Simulation summary

Q: What does r²SCAN+SOC give for Al substituting for Ge in Zr5SnGe2 [Fmmm] (1 in 8)?
A: The average DOS within approximately ±0.4 eV of the Fermi level is 0.908 states/eV per atom.

Q: What does HSE06 give for a neutral C vacancy (next to 6 Zr) in HfZrC2 [P-3m1] (36-atom cell)?
A: The average DOS within approximately ±0.4 eV of the Fermi level is 0.106 states/eV per atom.

Q: What does optB88-vdW give for Cr [Pm-3n]?
A: The average DOS within approximately ±0.4 eV of the Fermi level is 0.867 states/eV per atom.

Q: What does HSE06 give for Ti(Hf) in HfPd4Pt3 [#12] (on 1 of 4 sublattice sites)?
A: The average DOS within approximately ±0.4 eV of the Fermi level is 0.534 states/eV per atom.

Task: estimate the rMS-RPBEl result for Mo substituting for Al in Ti2AlN [P63/mmc] (1 in 8).
Answer: average DOS within approximately ±0.4 eV of the Fermi level 0.457 states/eV per atom

Task: estimate the AM05 result for H(i) (q = 0) in Cu3Mg4Rh [#123] (32-site supercell).
Answer: average DOS within approximately ±0.4 eV of the Fermi level 0.378 states/eV per atom

Task: estimate the HSE06 result for Cd(Nb) (8-fold site) in Mn5Si3-type Nb5Si3 (on 1 of 20 sublattice sites).
Answer: average DOS within approximately ±0.4 eV of the Fermi level 0.476 states/eV per atom

Q: What does vdW-DF-cx give for Au substituting for Pt (site 2 of 3) in V4MoPt5 [P4/mmm] (20% Au)?
A: The average DOS within approximately ±0.4 eV of the Fermi level is 0.881 states/eV per atom.

Task: estimate the r²SCAN result for Te substituting for Se (next to 2 Hf and 1 V) in a sheet of HfVS2Se2 (1 in 12).
Answer: average DOS within approximately ±0.4 eV of the Fermi level 0.366 states/eV per atom, near-EF spin polarization 69.95 %, net spin magnetization integrated over the cell 6.62 μB and maximum atom-resolved spin moment 1.396 μB

Q: What does v2-sregTM give for Au(Pd) (site 3 of 4) in HfPd9Zn2 [#123] (on 1 of 18 sublattice sites)?
A: The average DOS within approximately ±0.4 eV of the Fermi level is 0.736 states/eV per atom.

Task: estimate the rVV10 result for Hf2Se8TaTi [#10].
Answer: average DOS within approximately ±0.4 eV of the Fermi level 0.381 states/eV per atom, shear modulus (VRH average) 24.72 GPa, Young's modulus E in the Hill approximation 60.87 GPa and ν (Hill average) 0.231

Q: What does r²SCAN give for V(Ni) (q = 0) (next to 4 Fe and 8 Pt) in Fe2Ni3Pt4 [#12] (36-site supercell)?
A: The average DOS within approximately ±0.4 eV of the Fermi level is 0.744 states/eV per atom, the near-EF spin polarization is -57.41 %, the net spin magnetization integrated over the cell is 40.61 μB and the maximum atom-resolved spin moment is 3.419 μB.

Task: estimate the r²SCAN result for Ag(Zr) in AlB2-type B2Zr (on 1 of 8 sublattice sites).
Answer: average DOS within approximately ±0.4 eV of the Fermi level 0.153 states/eV per atom

Task: estimate the PBEsol result for CdPd2 [#2].
Answer: average DOS within approximately ±0.4 eV of the Fermi level 0.537 states/eV per atom

Task: estimate the rVV10 result for Pt3S2Se8Ta2 [#2].
Answer: average DOS within approximately ±0.4 eV of the Fermi level 0.341 states/eV per atom

Task: estimate the HSE06 result for Ge4HfPd2Zr [#99].
Answer: average DOS within approximately ±0.4 eV of the Fermi level 0.419 states/eV per atom

Task: estimate the MS-PBEl result for Mg5AuZn2 [Fmmm].
Answer: average DOS within approximately ±0.4 eV of the Fermi level 0.309 states/eV per atom

Task: estimate the PBEsol result for La(Y) (next to 2 Al, 10 Y and 1 Zn) in Al2Y8Zn [#2] (on 1 of 24 sublattice sites).
Answer: average DOS within approximately ±0.4 eV of the Fermi level 1.055 states/eV per atom

Task: estimate the LDA result for V(H) (q = 0) in HNi2 [#164] (27-site supercell).
Answer: average DOS within approximately ±0.4 eV of the Fermi level 1.463 states/eV per atom, near-EF spin polarization -22.52 %, net spin magnetization integrated over the cell 3.8 μB and maximum atom-resolved spin moment 0.280 μB

Task: estimate the HSE06 result for Fe(Rh) in Al3Cu2Hf3Rh [#157] (on 1 of 6 sublattice sites).
Answer: average DOS within approximately ±0.4 eV of the Fermi level 0.476 states/eV per atom

Q: What does PBEsol give for HfZrGe [P-62m]?
A: The average DOS within approximately ±0.4 eV of the Fermi level is 0.657 states/eV per atom.

Task: estimate the r²SCAN+rVV10 result for Al4CoFe2 [#139] (remark: doubtful: the average over energy may be far from the value at the Fermi level itself, and can even change the other way).
Answer: average DOS within approximately ±0.4 eV of the Fermi level 0.696 states/eV per atom

Task: estimate the PBEsol result for CSiTi2 MAX phase.
Answer: average DOS within approximately ±0.4 eV of the Fermi level 0.365 states/eV per atom

Task: estimate the BEEF-vdW result for Zn(i) (q = 0) in Ge4La2Pd3Zn [#115] (30-site supercell).
Answer: average DOS within approximately ±0.4 eV of the Fermi level 0.395 states/eV per atom

Q: What does PBEsol give for Mn(V) (site 1 of 2) in Cr5V3 [#65] (on 1 of 12 sublattice sites)?
A: The average DOS within approximately ±0.4 eV of the Fermi level is 0.679 states/eV per atom.

Task: estimate the PBEsol result for RuRh2NiAl4 [Amm2].
Answer: average DOS within approximately ±0.4 eV of the Fermi level 0.310 states/eV per atom

Q: What does PBEsol give for Pt(Pd) (site 2 of 2) in Ge2NaPd3 [#74] (on 1 of 18 sublattice sites)?
A: The average DOS within approximately ±0.4 eV of the Fermi level is 0.261 states/eV per atom.

Task: estimate the r²SCAN+D3(BJ) result for Ti substituting for Ta (site 1 of 2) in 1T'-TaTe2 [C2/m] (1 in 9).
Answer: average DOS within approximately ±0.4 eV of the Fermi level 0.418 states/eV per atom

Q: What does LDA give for AuLa2Rh3 [#166]?
A: The average DOS within approximately ±0.4 eV of the Fermi level is 0.698 states/eV per atom.

Q: What does r²SCAN+rVV10 give for Mn3O8Te [#3]?
A: The average DOS within approximately ±0.4 eV of the Fermi level is 0.197 states/eV per atom, the near-EF spin polarization is 99.33 % and the maximum atom-resolved spin moment is 3.422 μB.

Task: estimate the r²SCAN result for Ni substituting for Mn in Mn2Ga5 [P4/mbm] (1 in 12).
Answer: average DOS within approximately ±0.4 eV of the Fermi level 0.401 states/eV per atom, near-EF spin polarization 2.40 %, net spin magnetization integrated over the cell 28.56 μB and maximum atom-resolved spin moment 3.119 μB

Task: estimate the HSE06+D3(BJ) result for Pd(Nb) in 2H-NbSe2 [#194] (on 1 of 8 sublattice sites) (remark: doubtful: the cells may differ in a second way, such as a distortion that only some of them made, so their differences needn't come from the stated change).
Answer: average DOS within approximately ±0.4 eV of the Fermi level 0.319 states/eV per atom